1. RbSbF4 (space group Ama2): DFT-r2SCAN electronic part of the relative permittivity at the r²SCAN level 2.36
2. RbBePO4 (space group Pna21): DFT-r2SCAN electronic part of the relative permittivity at the r²SCAN level 2.45
3. MgIn4P4Te (space group R3m): DFT-r2SCAN electronic part of the relative permittivity at the r²SCAN level 8.88
4. InGaSe3 (space group R3m): DFT-r2SCAN electronic part of the relative permittivity at the r²SCAN level 7.86
5. Mg3N2 (space group R-3c): DFT-r2SCAN electronic part of the relative permittivity at the r²SCAN level 5.40
6. LiGa2AsTe2 (space group Cmc21): DFT-r2SCAN electronic part of the relative permittivity at the r²SCAN level 7.97
7. KTlGa2Te3 (space group P2/m): DFT-r2SCAN electronic part of the relative permittivity at the r²SCAN level 8.45
8. ZrTiNb2O6N2 (space group P-1): DFT-r2SCAN electronic part of the relative permittivity at the r²SCAN level 7.34